First-principles data

Ti3Pd2PtIn3 (space group #189), under uniaxial strain of +3.6% in the [0001] direction / DFT (PBEsol) / density of states within about 0.2 eV of the Fermi level 0.648 states/eV per atom / spin polarisation near the Fermi level 11.32 % / largest spin moment on one atom 0.302 μB / uniaxial stress, positive in tension 2.154 GPa